First-principles data

Compound, Case, Method, E_vac − E_VBM [eV]
Te2SeO7, "vanadium-for-tellurium substitution in a sheet, 1 in 8", DFT-PBEsol, 6.49